Simulation summary

GGA-PBEsol gives a single Co adatom at a close-packed step of Nb(110) (remark: functionals disagree on its spin) a nearest-neighbour distance to Nb at the foot of the step of 2.29 Å, a q_Bader at the step foot of -0.72 e and a magnitude of the Hirshfeld-partitioned spin moment at the step foot of 0.00 μ_B.